DFT results

DFT (r2SCAN) predicts that neutral carbon at an interstitial site in BaCu2GaS4 (space group I-42m) (32-atom cell) has a largest host-atom relaxation distance of 0.779 Å. DFT (r2SCAN) predicts that a neutral H interstitial in MgZn2SeTe2 (space group P3m1) (24-atom cell) has a largest host-atom relaxation distance of 0.651 Å. DFT (r2SCAN) predicts that neutral nitrogen at an interstitial site in LaRh6Ge4 (space group P-6m2) (33-atom cell) has a largest host-atom relaxation distance of 0.227 Å. DFT (r2SCAN) gives a neutral Ar interstitial in Sr2Ag3GaAl4 (space group P-4m2) (30-atom cell) a largest host-atom relaxation distance of 1.363 Å. DFT (r2SCAN) predicts that a neutral P interstitial in InGa4P3As2 (space group I-4m2) (30-atom cell) has a largest host-atom relaxation distance of 0.843 Å. DFT (r2SCAN) gives a neutral Cu interstitial in HgZn2SeTe2 (space group P3m1) (36-atom cell) a largest host-atom relaxation distance of 0.607 Å. DFT (r2SCAN) predicts that neutral oxygen at an interstitial site in IrAgCu2Al4 (space group P3m1) (32-atom cell) has a largest host-atom relaxation distance of 1.978 Å. DFT (r2SCAN) predicts that neutral helium at an interstitial site in BaRhO6I (space group P312) (27-atom cell) has a largest host-atom relaxation distance of 0.038 Å. hybrid DFT (HSE06) gives a neutral oxygen monovacancy in Rb5AuO2Po (space group P4/mmm) (36-atom cell) a largest host-atom relaxation distance of 0.143 Å. DFT-PBEsol predicts that neutral argon at an interstitial site in RbCl2 (space group I4/mmm) (30-atom cell) has a largest host-atom relaxation distance of 0.192 Å. DFT (r2SCAN) predicts that a neutral Cu interstitial in CaCu2Al (space group R-3m) (32-atom cell) has a largest host-atom relaxation distance of 0.516 Å. DFT (r2SCAN) predicts that a neutral copper-on-silver antisite in Rb2AgCuBr4Cl2 (space group I4/mmm) (40-atom cell) has a largest host-atom relaxation distance of 0.250 Å. DFT (r2SCAN) predicts that a neutral Y vacancy (14-fold site) in Y3ScIn4 (space group P4/mmm) (32-atom cell) has a largest host-atom relaxation distance of 0.219 Å. DFT (r2SCAN) predicts that a neutral zirconium self-interstitial in LaZrGe (space group P4/nmm) (24-atom cell) has a largest host-atom relaxation distance of 0.354 Å. DFT (r2SCAN) predicts that neutral lithium at an interstitial site in HgGeF6 (space group R-3) (32-atom cell) has a largest host-atom relaxation distance of 0.326 Å. DFT (r2SCAN) predicts that a neutral aluminum self-interstitial in CaRhAl11 (space group P-1) (26-atom cell) has a largest host-atom relaxation distance of 1.927 Å. DFT-PBEsol gives a neutral Mo interstitial in VMo2CrO6 (space group R3) (40-atom cell) a largest host-atom relaxation distance of 0.185 Å. DFT (r2SCAN) predicts that neutral oxygen at an interstitial site in Al2NP (space group Pmn2_1) (32-atom cell) has a largest host-atom relaxation distance of 0.464 Å. DFT (r2SCAN) predicts that a neutral phosphorus self-interstitial in LaRh2P2 (space group P3_221) (30-atom cell) has a largest host-atom relaxation distance of 0.791 Å. DFT (r2SCAN) predicts that a neutral silicon-on-ruthenium antisite (site 3 of 3) in Ti4Ru5Si (space group P4/mmm) (40-atom cell) has a largest host-atom relaxation distance of 0.222 Å. DFT (r2SCAN) predicts that a neutral In interstitial in In5Ga3As5Sb3 (space group Cm) (48-atom cell) has a largest host-atom relaxation distance of 0.244 Å. DFT (r2SCAN) predicts that a neutral yttrium self-interstitial in Y2TiPd9 (space group P4/mmm) (24-atom cell) (remark: doubtful: the cell's symmetry or starting geometry may have kept it from a lower structure) has a largest host-atom relaxation distance of 2.234 Å. r2SCAN+D3(BJ) predicts that neutral oxygen at an interstitial site in 2H-vanadium(IV) selenide (space group P6_3/mmc) (24-atom cell) has a largest host-atom relaxation distance of 0.101 Å. DFT (r2SCAN) gives neutral oxygen at an interstitial site in La4GeP2Se (space group P2/m) (32-atom cell) a largest host-atom relaxation distance of 0.244 Å. DFT (r2SCAN) predicts that neutral hydrogen at an interstitial site in Hf9In2Al (space group P4/mmm) (24-atom cell) has a largest host-atom relaxation distance of 0.015 Å. hybrid DFT (HSE06) predicts that neutral hydrogen at an interstitial site in elemental silicon (space group P222_1) (72-atom cell) has a largest host-atom relaxation distance of 0.344 Å. DFT (r2SCAN) predicts that neutral hydrogen at an interstitial site in CaCr2Se4 (space group P2/m) (28-atom cell) has a largest host-atom relaxation distance of 0.152 Å. DFT (r2SCAN) predicts that neutral boron at an interstitial site in Ca3Pd2 (space group R-3) (30-atom cell) has a largest host-atom relaxation distance of 0.910 Å. DFT (r2SCAN) gives a neutral molybdenum self-interstitial in Ta2VMoC2 (space group P3m1) (24-atom cell) a largest host-atom relaxation distance of 2.017 Å. DFT (r2SCAN) gives a neutral titanium self-interstitial in TiVSn2S8 (space group C2/m) (24-atom cell) a largest host-atom relaxation distance of 0.194 Å. DFT (r2SCAN) predicts that neutral hydrogen at an interstitial site in PdCu2 (space group I4/mmm) (27-atom cell) has a largest host-atom relaxation distance of 0.179 Å. DFT (r2SCAN) gives neutral oxygen at an interstitial site in Mg14YSc (space group P4/mmm) (64-atom cell) a largest host-atom relaxation distance of 0.261 Å.